First-principles data

compound  case  functional  remark  result
elementary step SiH<sub>3</sub>OC(CH<sub>3</sub>)(CHC(CH<sub>3</sub>)(O))(ads) → acac(ads) + SiH<sub>3</sub>(ads) on the Ir(111) surface  acac: acetylacetonate  harmonic transition-state theory on optB88-vdW//rev-vdW-DF2  the same calculation in rev-vdW-DF2 missed its lab check on barriers; the path may rise further; the barrier may be far too high, as the path may not begin at the reactant's lowest pose; it probably has a faster way to split; only an estimate, as no saddle converged; further bonds break past the saddle  lg(k<sub>rev</sub>/s⁻¹) at 300 °C, site-normalised, unit coverages 3.5; log10 of the reactive sticking probability at 300 °C 0.0
a free-standing (111) film of 5 cation layers cut from polar orthorhombic (Pca21) ZrO2  polar axis c, with 5 H2O taken up on each face per 46 Å² cell  r2SCAN on r2SCAN+rVV10 geometries  not checked against measurements; includes the effect of the field from its faces' net charge  slab energy in excess of the bulk crystal and free H<sub>2</sub>O at 0 K, divided by the total area of both surfaces -0.437 J m-2; formation energy relative to monoclinic P21/c bulk and gas-phase H<sub>2</sub>O at 0 K -75.0 meV per cation
gas-phase dissociative electron attachment e⁻ + AlMePh → AlMe + Ph⁻  -  PBE0-D3(BJ)//ωB97X-D3(BJ)  not checked against measurements  E<sub>th</sub> (thermochemical, 0 K) 1.48 eV
atomic Cu adsorbed on Al-terminated θ-CuAl2(001) precovered with 9.6 Cl per nm²  1.46 nm² cell  RPBE//rev-vdW-DF2  the same calculation in rev-vdW-DF2 missed its lab check on clean surfaces; the surface itself rearranges; the layer rearranges into a lower form than its reference; an adsorbed atom has sunk below the surface; an adsorbed state may be short-lived; may include a further rebuilding of the surface  formation energy, Cu(s) reference -0.27 eV; coverage-induced change in adsorption energy from the clean surface (positive if weaker) -0.60 eV
gaseous C5Me5  name: pentamethylcyclopentadienyl radical  ωB97M-V without VV10//ωB97X-D3(BJ)  -  electric dipole moment 0.09 D
amorphous In-Ga-O with In:Ga = 3:1  O atom (of a hydroxyl; neighbours In at 2.08 Å (which has 5 O), In at 2.19 Å (6 O); H at 0.970 Å; 0.97 Å from the defect) at interstitial H (charge +1; as a hydroxyl; nearest metals In at 2.6 Å, In at 2.6 Å, Ga at 2.8 Å, In at 2.8 Å and In at 3.2 Å), 1 eV broadening, energy scale calibrated to ZnO's measured peak  r2SCAN with a full core hole  such values missed their lab check; a learned potential made the glass; includes a lasting rearrangement of the glass  photon energy at which the O K-edge absorption cross section first reaches 0.25 Mb 533.25 eV; spectral centroid E<sub>c</sub> of the oxygen K-edge absorption in the range 528 to 548 eV 539.04 eV; oxygen K-edge absorption peak energy (1st of 3 peaks) 535.1 eV; E<sub>peak</sub> (O K-edge XAS, 2nd of 3 peaks) 538.4 eV; energy of the 3rd of 3 absorption maxima at the oxygen K edge 544.1 eV
Ge dangling bond (backed by two Si and one Ge) with added H near the interface of SiO2 on relaxed Si0.75Ge0.25(001)  1.4 Å into the Si0.75Ge0.25 from interface 1  hybrid DFT (HSE06)  one site in one model; a lower structure may be missing; this method missed its lab check  hydrogen binding energy (positive when bound, relative to the free atom) for a charge-conserving reaction at q = 0 3.03 eV; binding energy relative to an isolated H atom (positive if bound) with the Fermi level at the valence band maximum of Si<sub>0.75</sub>Ge<sub>0.25</sub> 2.87 eV; H binding energy relative to the gas-phase atom (positive when bound, E<sub>F</sub> midway between the VBM and CBM of Si<sub>0.75</sub>Ge<sub>0.25</sub>) 3.03 eV; energy gain on capture of a neutral H atom from vacuum (Fermi level at the Si<sub>0.75</sub>Ge<sub>0.25</sub> conduction-band minimum, positive if exothermic) 2.82 eV
a-In–Ga–Zn–O with cation ratio In:Ga:Zn = 1:3:2  O atom (bonded to 1 In, 1 Ga and 1 Zn; 2.93 Å from the defect) at an O vacancy holding one H (charge -1; as H on metal; the missing O was bonded to 2 In and 1 Ga; nearest metals In at 1.4 Å, In at 1.8 Å, Ga at 2.3 Å, Zn at 3.4 Å and Zn at 3.4 Å)  DFT (r2SCAN)  not checked against measurements; a learned potential made the glass; metals trap two of the electrons, and in HSE06 such forms are almost never as stable as charge +1; without the cell's charged background, about 0.2 eV higher per unit of positive charge; with the core hole its sign may differ  initial-state contribution to the O 1s binding energy shift from the average over O atoms in the defect-free film -0.24 eV; initial-state O 1s core-level shift (CLS) from the same atom's binding energy in the pristine structure 0.08 eV
gas-phase reaction MoCpH(CO)3 + NH3 → MoCp(NH2)(CO)3 + H2  -  ωB97M-V//PBE0-D3(BJ)  not checked against measurements; the barrier from the reactants' complex may be much higher  enthalpy of activation, ΔH‡, at T = 298 K for a single step, with separated reactants as the zero of enthalpy 281.5 kJ/mol; Gibbs free energy of activation at 298 K and 1 bar (one step, relative to separated reactants) 326 kJ/mol; Gibbs free energy of activation at 500 K and 1 bar (one step, relative to separated reactants) 357 kJ/mol; Gibbs free energy of activation at 700 K and 1 bar (one step, relative to separated reactants) 387 kJ/mol
Lu- and Ta-codoped o-ZrO<sub>2</sub> (Pca2₁), Lu at 3.12% and Ta at 3.12% of the cation sublattice  stress-free, one quasi-random Zr30LuTaO64 cell, uniform polarization reversal with the polar and spacer layers swapping roles  DFT (r2SCAN)  not checked against measurements; another path to the same state is lower  ferroelectric switching barrier 72.7 meV per formula unit
reaction ScI<sub>3</sub>* + AlI<sub>2</sub>* → AlI<sub>3</sub>* + ScI<sub>2</sub>* on the Al/Sc-terminated Al<sub>3</sub>Sc(111) surface  -  rev-vdW-DF2  this method puts whole depositions too far uphill  energy change of the surface reaction, each species adsorbed on its own 0.71 eV
gas-phase ion-pair formation e⁻ + Hthd → thd⁺ (rearranged) + H⁻ + e⁻  parent molecule: 2,2,6,6-tetramethyl-3,5-heptanedione (enol), thd: the neutral radical of the 2,2,6,6-tetramethyl-3,5-heptanedionato ligand  PBE0-D3(BJ)//ωB97X-D3(BJ)  not checked against measurements  E<sub>th</sub> (thermochemical, 0 K) 9.62 eV
gas-phase DEA channel Rh(O<sub>2</sub>CH) + e⁻ → Rh⁻ + O<sub>2</sub>CH  -  r2SCAN-D4//ωB97X-D3(BJ)  not checked against measurements; an atom's spin-orbit lowering may be too small  E<sub>th</sub> (thermochemical, 0 K) 2.48 eV
low quartz (SiO<sub>2</sub>)  Si vacancy, net spin 0 μB at charge 0 and 1 μB at charge -1, in a metastable form at charge 0  DD-r2SCAN  may be a broken-symmetry spin state; one charge is never the lowest (negative U); one vibration describes it poorly; the carrier changes its orbital on the way; from an extrapolated curve; such barriers missed their lab check, and real ones can be far lower  classical hole capture barrier at charge -1 from the configuration coordinate diagram 2.21 eV
H-passivated Si<sub>0.5</sub>Ge<sub>0.5</sub>(001)-2×1, except at the reaction site, pseudomorphic to Si with −2.0% in-plane strain  reaction Ge2H6(g) → GeH3* + GeH3* (dissociative adsorption; GeH3 goes to the Si atom and GeH3 to the Ge atom) at the two atoms of one dimer (bare Si and bare Ge), 2.36 nm² cell  HSE06-D3(BJ)//r2SCAN+rVV10 with a ωB97M-V cluster correction  not checked against measurements; one random arrangement of the alloy; other bonds change too; the product isn't quite the equation's  energy of reaction, from isolated reactants to product -1.08 eV
heavily doped InAs (F-43m) with 1.56% substitution of In by Be ([Be] = 2.8×10²⁰ cm⁻³)  periodic array of neutral dopants, at the undoped r2SCAN+rVV10 lattice, no spin-orbit coupling  TASK on r2SCAN geometries  not checked against measurements  folding-corrected band slope dE/dk at the Fermi surface relative to the undoped band's 0.98; unfolded spectral weight at the Fermi level 99 %; beryllium admixture in the band at the Fermi energy 0.2 %; host band weight on the substitution site before doping (at the Fermi surface) 0.4 %